crystal	symmetry	system	theory	result
YPb2	Cmcm	-	r2SCAN meta-GGA	longest distance from Y to its first shell of neighbours 3.965 Å
NbWSiC3	P3m1	biaxial ε∥ = +0.8%, (10-10) plane	GGA-PBEsol	lowest optical phonon at the zone centre (negative if imaginary) 81.47 cm⁻¹
VCu2	P6/mmm	-	GGA-PBEsol	lowest optical phonon at the zone centre (negative if imaginary) 77.85 cm⁻¹; resistivity from phonons at 300 K (in the basal plane) 32.92 μΩ cm; resistivity from phonons at 300 K (along c) 15.15 μΩ cm; electron-phonon coupling constant λ 0.253; electrons' mean free path at 300 K 8.815 nm
Ni4Ga3Ge	P4/mmm	-	HSE06 hybrid DFT	formation energy -0.36 eV/atom